DFT results

| crystal | symmetry | functional | Y 4d orbital occupancy per atom | occupied Y 4d band centre relative to EF [eV] | Rh 4d orbital occupancy per atom | occupied Rh 4d band centre relative to EF [eV] | Cu 3d orbital occupancy per atom | occupied Cu 3d band centre relative to EF [eV] |
|---|---|---|---|---|---|---|---|---|
| tetragonal YRhCu2 | I4/mmm, tetragonal | r2SCAN | 2.4 | -2.63 | 8.5 | -2.09 | 9.7 | -2.73 |